[r2SCAN meta-GGA] Sc3Ni3Si [Cmcm]: enthalpy of formation = -0.6 eV atom⁻¹
[r2SCAN meta-GGA] Cu3AsS4 [Pmn21]: enthalpy of formation = -0.3 eV atom⁻¹; vs experiment: formation enthalpy -179 kJ/mol, or -0.2319 eV/atom (enargite, 298.15 K)
[r2SCAN meta-GGA] LiZnGa [Pnma]: enthalpy of formation = -0.2 eV atom⁻¹
[r2SCAN meta-GGA] HgIn2Te4 [R3]: enthalpy of formation = -0.4 eV atom⁻¹
[r2SCAN meta-GGA] LiIn5P4Te2 [R3m]: enthalpy of formation = -0.4 eV atom⁻¹
[r2SCAN meta-GGA] Ru3IrSb9Te3 [R3]: enthalpy of formation = -0.3 eV atom⁻¹
[r2SCAN meta-GGA] Mn2NSe [I-42d]: enthalpy of formation = -0.6 eV atom⁻¹
[r2SCAN meta-GGA] AgCuHgGeTe4 [I-4]: enthalpy of formation = -0.1 eV atom⁻¹
[r2SCAN meta-GGA] Ba2Pt2Au [Cmce]: enthalpy of formation = -0.8 eV atom⁻¹
[r2SCAN+rVV10] Bi2O3 [Pbca]: enthalpy of formation = -1.3 eV atom⁻¹; vs experiment: Bi2O3 (P21/c): formation enthalpy -571 kJ/mol (298 K)
[r2SCAN meta-GGA] LiMgIn2S4 [Imma]: enthalpy of formation = -1.0 eV atom⁻¹
[DFT (PBEsol)] Mg2PtAuSnSb [R3m]: enthalpy of formation = -0.6 eV atom⁻¹
[vdW-DF3-opt2] NbSe5 [Cmcm]: enthalpy of formation = -0.4 eV atom⁻¹
[r2SCAN meta-GGA] LiPd2Be15 [R-3m]: enthalpy of formation = -0.2 eV atom⁻¹
[r2SCAN meta-GGA] Nb5Se4 [I4/m]: enthalpy of formation = -0.8 eV atom⁻¹
[r2SCAN+rVV10] SrWON2 [Pca21]: enthalpy of formation = -1.7 eV atom⁻¹